Computed values

Calculations on the (311) face of bcc elemental tantalum (slab thickness = 3.5 Å) with r2SCAN yield a mean nearest-neighbour distance of 2.633 Å, a film thickness measured between the outermost atomic centers of 2.425 Å and a shortest interatomic distance of 2.482 Å.
Calculations on the (110) surface of Ti4AuIn3 [P4/mmm] (8.3 Å film) with r2SCAN yield a mean nearest-neighbour distance of 2.857 Å, a film thickness measured between the outermost atomic centers of 6.698 Å and a shortest interatomic distance of 2.727 Å.
With r²SCAN+D3(BJ), we obtain for a sheet of 1T-TiS2 [P-3m1] (3 layers) a mean nearest-neighbour distance of 2.417 Å, a vertical distance between the top and bottom atoms of 14.25 Å and a mean interlayer spacing ⟨d⟩ of 5.716 Å.
With HSE06+D3, we obtain for a two-dimensional crystal of TeO₃ (tellurium(VI) oxide) [C2/m] (layer count 3) a mean nearest-neighbour distance of 1.931 Å, a vertical distance between the top and bottom atoms of 11.95 Å and a mean interlayer spacing ⟨d⟩ of 4.902 Å.
With r2SCAN, we obtain for the (100) face of MgLaPd₂Zn [I4̄m2] (slab thickness = 8.0 Å) a mean nearest-neighbour distance of 2.673 Å, a film thickness measured between the outermost atomic centers of 6.444 Å and a shortest interatomic distance of 2.545 Å.
With HSE06+D3, we obtain for a sheet of Sn3PtS8 [R-3m] (1 layer) a mean nearest-neighbour distance of 2.456 Å, a vertical distance between the top and bottom atoms of 2.947 Å and a unit-cell edge length a of 7.221 Å.
With r²SCAN+rVV10, we obtain for a sheet of GeSe [R-3m] (2 layers) a mean nearest-neighbour distance of 2.544 Å, a vertical distance between the top and bottom atoms of 4.615 Å and a mean interlayer spacing ⟨d⟩ of 3.275 Å.
With PBEsol, we obtain for the (101̄0) face of W₂Fe₃Si [P6₃/mmc] (slab thickness = 8.1 Å) a mean nearest-neighbour distance of 2.406 Å, a film thickness measured between the outermost atomic centers of 6.990 Å and a shortest interatomic distance of 2.198 Å.
Calculations on the (001) face of ZnAs₂ (zinc diarsenide) [P4₃2₁2] (slab thickness = 19.3 Å) with HSE06 yield a mean nearest-neighbour distance of 2.421 Å, a film thickness measured between the outermost atomic centers of 17.71 Å and a shortest interatomic distance of 2.399 Å.
Calculations on the (110) face of In₂NAs [Pmc2₁] (slab thickness = 10.1 Å) with r2SCAN yield a mean nearest-neighbour distance of 2.239 Å, a film thickness measured between the outermost atomic centers of 8.957 Å and a shortest interatomic distance of 2.036 Å.
With r2SCAN, we obtain for the (010) face of Na₂PtS₂ [Immm] (slab thickness = 9.9 Å) a mean nearest-neighbour distance of 2.537 Å, a film thickness measured between the outermost atomic centers of 9.641 Å and a shortest interatomic distance of 2.336 Å.
With HSE06, we obtain for the (010) surface of CsRb2LaF6 [C2/m] (10.5 Å film) a mean nearest-neighbour distance of 2.455 Å, a film thickness measured between the outermost atomic centers of 9.589 Å and a shortest interatomic distance of 2.259 Å.
Calculations on the (100) face of CaFeSn₃ [I4mm] (slab thickness = 7.1 Å) with PBEsol yield a mean nearest-neighbour distance of 2.669 Å, a film thickness measured between the outermost atomic centers of 5.017 Å and a shortest interatomic distance of 2.473 Å.
Calculations on the (110) face of Y₅NiSe₄ [I4/m] (slab thickness = 12.6 Å) with r2SCAN yield a mean nearest-neighbour distance of 2.732 Å, a film thickness measured between the outermost atomic centers of 11.72 Å and a shortest interatomic distance of 2.503 Å.
With HSE06, we obtain for the (110) face of BaCa₄Te₅ [C2/m] (slab thickness = 8.6 Å) a mean nearest-neighbour distance of 3.009 Å, a film thickness measured between the outermost atomic centers of 8.095 Å and a shortest interatomic distance of 2.848 Å.
With PBEsol, we obtain for the (100) surface of BaMgGa3 [I-4m2] (13.5 Å film) a mean nearest-neighbour distance of 2.806 Å, a film thickness measured between the outermost atomic centers of 11.72 Å and a shortest interatomic distance of 2.586 Å.
With r2SCAN, we obtain for the (010) face of W₃Mo₂Ni [Amm2] (slab thickness = 6.4 Å) a mean nearest-neighbour distance of 2.517 Å, a film thickness measured between the outermost atomic centers of 4.707 Å and a shortest interatomic distance of 2.440 Å.
With r2SCAN, we obtain for the (101̄0) face of Hf₃Zr₃GaBi₂ [P6̄2m] (slab thickness = 6.6 Å) a mean nearest-neighbour distance of 2.805 Å, a film thickness measured between the outermost atomic centers of 4.734 Å and a shortest interatomic distance of 2.665 Å.
With r2SCAN, we obtain for the (001) surface of TaNb5Mo6 [Immm] (13.5 Å film) a mean nearest-neighbour distance of 2.747 Å, a film thickness measured between the outermost atomic centers of 11.29 Å and a shortest interatomic distance of 2.725 Å.
With PBEsol, we obtain for the (001) surface of La2In [Pnma] (14.6 Å film) a mean nearest-neighbour distance of 3.237 Å, a film thickness measured between the outermost atomic centers of 13.01 Å and a shortest interatomic distance of 3.155 Å.
With r2SCAN, we obtain for the (110) face of Zr₂Pt₃Si₄ [Cmce] (slab thickness = 10.1 Å) a mean nearest-neighbour distance of 2.477 Å, a film thickness measured between the outermost atomic centers of 9.212 Å and a shortest interatomic distance of 2.327 Å.
With PBEsol, we obtain for a slab model of the (100) surface of Ru₃CoAl₄ (parent-cubic {110} orientation, thickness of about 8 Å, with replacement of the outermost aluminum by copper) a mean nearest-neighbour distance of 2.488 Å, a vertical distance between the top and bottom atoms of 6.551 Å and a distance from a substituted site to the nearest host atom in the film of 2.476 Å.
With PBEsol, we obtain for the (110) face of Mn₂FeAs [F4̄3m] (slab thickness = 8.0 Å) (remark: doubtful) a mean nearest-neighbour distance of 2.381 Å, a film thickness measured between the outermost atomic centers of 6.252 Å and a shortest interatomic distance of 2.327 Å.
Calculations on the (101̄0) face of TiNb₂Ru₃ [P3̄m1] (slab thickness = 15.2 Å) with r2SCAN yield a mean nearest-neighbour distance of 2.576 Å and a shortest interatomic distance of 2.484 Å.
With r2SCAN, we obtain for the (100) face of CaLaZn [I4mm] (slab thickness = 9.0 Å) a mean nearest-neighbour distance of 3.110 Å, a film thickness measured between the outermost atomic centers of 7.274 Å and a shortest interatomic distance of 3.033 Å.
With r2SCAN, we obtain for the (110) face of Pt₅Pd₃ [P4/mmm] (slab thickness = 9.8 Å) a mean nearest-neighbour distance of 2.730 Å, a film thickness measured between the outermost atomic centers of 7.938 Å and a shortest interatomic distance of 2.682 Å.
With HSE06, we obtain for the (010) surface of Sc2Se3 [P21/m] (5.7 Å film) a mean nearest-neighbour distance of 2.534 Å, a film thickness measured between the outermost atomic centers of 4.785 Å and a shortest interatomic distance of 2.438 Å.
With HSE06, we obtain for the (0001) face of Na₃Bi (trisodium bismuthide) [P3̄c1] (slab thickness = 14.4 Å) a mean nearest-neighbour distance of 3.173 Å, a film thickness measured between the outermost atomic centers of 12.51 Å and a shortest interatomic distance of 3.133 Å.
With HSE06, we obtain for the (110) face of RaF₂ (radium difluoride) [Fm3̄m] (slab thickness = 6.7 Å) a mean nearest-neighbour distance of 2.687 Å, a film thickness measured between the outermost atomic centers of 4.300 Å and a shortest interatomic distance of 2.655 Å.
With r2SCAN, we obtain for the (010) face of Ti₃VC₂N₂ [Cm] (slab thickness = 5.9 Å) a mean nearest-neighbour distance of 1.962 Å, a film thickness measured between the outermost atomic centers of 4.623 Å and a shortest interatomic distance of 1.886 Å.
Calculations on the (101) face of AuCuIn₄ [P4/mmm] (slab thickness = 3.7 Å) with r2SCAN yield a mean nearest-neighbour distance of 2.685 Å, a film thickness measured between the outermost atomic centers of 1.534 Å and a shortest interatomic distance of 2.651 Å.
Calculations on the (010) surface of Pt3Cu7 [C2/m] (7.5 Å film) with r2SCAN yield a mean nearest-neighbour distance of 2.549 Å, a film thickness measured between the outermost atomic centers of 5.567 Å and a shortest interatomic distance of 2.535 Å.